{"formula": "bare (-111) surface of monoclinic HfO2", "case": "surface Hf atom (bonded to 6 O and H; 1.1 Å below the adsorbate-free surface's top heavy atom) beside intact adsorbed B2H6, surface coverage 0.76 nm⁻²", "xc": "HSE06 ΔSCF on r2SCAN+rVV10 geometries", "remark": "its lab check passed, but had no case like this; its calibration, in a metal, may not carry over; at best metastable, as a reacted form is lower; less sure for a transition metal in a compound", "core-level Hf 4f7/2 binding energy (from the vacuum level of the adsorbate-free surface, calibrated to one measured line) [eV]": 21.79}